First-principles data

When the transition state of the gas-phase protolysis Rh(CH2CHCHCH2)Cp + CH3SH → Rh(CH2CHCHCH2)(CH3S) + CpH (singlet path) is calculated with ωB97X-D3(BJ), the Rh-C distance (breaking bond) is 2.39 Å, the MBO of the breaking Rh–C bond is 0.69, the H-S distance (breaking bond) is 1.70 Å, the MBO of the breaking H–S bond is 0.42, the distance between the Rh and S atoms of the bond being made is 2.32 Å and the Rh–S Mayer bond order (forming bond) is 0.72.